DFT results

bilayer of BiTeCl (Te-Bi-Cl from the bottom) in AbC BaC stacking, stacking sequence read from the bottom up, capital letters denote anions / r2SCAN+rVV10 (remark: not checked against measurements) / energy relative to AbC AcB stacking: -9.10 meV per unit cell / electrostatic potential step (vacuum above minus below): -1870.7 mV / electron transfer from the lower layer to the upper: -2.91 ×10¹² cm⁻²
antiparallel bilayer of CdI2-type ZnBr2 on SnS2 midway between AbC AcB and AbC BaC stacking, stacking sequence read from the bottom up, capital letters denote anions, lattice-matched by strain / rev-vdW-DF2 (remark: not checked against measurements; sensitive to the choice of valence shells) / energy relative to AbC AcB stacking: 14.42 meV per unit cell / interlayer spacing between the facing atomic planes: 3.246 Å
antiparallel bilayer made of CdCl2 lying on ZrSe2, stacked midway between the AbC AcB and AbC BaC configurations, stacking sequence read from the bottom up, capital letters denote anions, lattice-matched by strain / rev-vdW-DF2 (remark: not checked against measurements; sensitive to the choice of valence shells) / energy relative to AbC AcB stacking: 17.15 meV per unit cell / interlayer spacing between the facing atomic planes: 3.167 Å
AbC/CbA-stacked PtSSe over SnS2 (Se, Pt and S planes from the bottom up), stacking sequence read from the bottom up, capital letters denote anions, lattice-matched by strain / HSE06-D3(BJ) on r2SCAN+rVV10 geometries (remark: not checked against measurements; sensitive to the layer spacing, which this method didn't relax) / energy relative to AbC AcB stacking: 127.83 meV per unit cell